{"compound": "rubidium pentafluoroaluminate", "space_group": "#123", "system": "(1 0 1) facet", "method": "r2SCAN meta-GGA", "surface formation energy [J m⁻²]": 0.36}
{"compound": "AgZn2GaSe4", "space_group": "I-42m", "method": "r2SCAN meta-GGA", "r2SCAN-BTE κl ∥ a at 300 K [W/mK]": 3.22, "b-axis κl at T = 300 K obtained by solving the BTE with the r²SCAN functional [W/mK]": 3.22, "c-axis κ_lat at 300 K from first-principles Boltzmann transport (r²SCAN) [W/mK]": 3.09, "phonon mean-free-path at a normalised accumulated thermal conductivity of 0.5 at 300 K (Peierls–Boltzmann equation, r²SCAN) [nm]": 72.9, "Tr(κL)/3 of the isotopically pure material at 300 K (BTE, r2SCAN functional) [W/mK]": 3.22, "r2SCAN BTE 4ph share of heat-carrying phonon scattering at T = 300 K [%]": 19.8}
{"compound": "ordered CuGaSe1.5S0.5", "space_group": "#5", "method": "r²SCAN+rVV10", "cell volume per atom [Å^3/atom]": 20.7}
{"compound": "ordered CuGaTe0.5Se1.5", "space_group": "#5", "method": "r2SCAN meta-GGA", "maximum directional lattice thermal conductivity at 300 K from the Boltzmann transport equation with r2SCAN [W/mK]": 7.61}
{"compound": "Ca2GeO4", "space_group": "Imma", "method": "r2SCAN meta-GGA", "shear modulus [GPa]": 61, "Young modulus [GPa]": 157}
{"compound": "NdBrF2", "space_group": "#11", "system": "(0 0 1) facet", "method": "r²SCAN+rVV10", "remark": "4f levels left out", "ionisation energy [eV]": 7.86}
{"compound": "InAuZr", "space_group": "#216", "method": "r2SCAN meta-GGA", "shear modulus [GPa]": 56, "Young modulus [GPa]": 145}
{"compound": "NbZrSb", "space_group": "#139", "method": "r2SCAN meta-GGA", "total magnetic moment per atom [μB/atom]": 0.00}
{"compound": "mercury(II) tellurite", "space_group": "#2", "system": "gap: HSE06, wavelength: 589, thickness: 500", "method": "r²SCAN with independent particles and HSE06's gap, where absorption reaches 1 per μm", "remark": "by direct transitions alone, 0.29 eV above the indirect gap", "photon energy at α = 1 × 10⁴ cm⁻¹ [eV]": 3.90}
{"compound": "TaZrN", "space_group": "#129", "method": "r2SCAN meta-GGA", "width of the energy window where the principal components of Re ε differ in sign [eV]": 0.00, "chroma C*": 14, "lightness in CIE L*a*b* colour space": 78, "colour coordinate a*": 0.00, "colour coordinate b*": 14, "minimum plasma energy over polarizations [eV]": 4.57}
{"compound": "Pr2InN", "space_group": "Cmcm", "method": "Meep, on r²SCAN", "193 nm extinction ratio as a wire-grid polarizer [dB]": 13.9, "wire-grid polarizer transmittance at 193 nm [%]": 25}
{"compound": "CuLuBaS3", "space_group": "#63", "method": "Boltzmann equation in the hybrid HSE06", "coherence fraction κC/κL at 300 K (HSE06, BTE) [%]": 5.06, "ratio of largest to smallest principal lattice thermal conductivity at 300 K from the phonon Boltzmann equation at the HSE06 level": 2.22, "lowest directional lattice thermal conductivity at 300 K from the Boltzmann transport equation with HSE06 [W/mK]": 1.75, "mean relative phonon linewidth at 300 K (BTE, HSE06) [%]": 1.93, "Tr(κph)/3 at 300 K at the HSE06 level [W/mK]": 2.58}